{"compound": "cubic IrCu", "space_group": "Pm-3m", "method": "DFT-PBEsol", "second-order elastic constant C12 [GPa]": 263.7, "second-order elastic constant C44 [GPa]": 161.2, "maximum spin magnetic moment on a single atom [μB]": 0.433, "Poisson's ratio (Voigt–Reuss–Hill average)": 0.395}